[r2SCAN] ruthenium in molybdenum at 650 K: ΔG_seg (bulk → GB) = -0.960 eV, lowest site segregation energy ΔE_seg = -1.435 eV, solute relaxation volume = -1.913 Å^3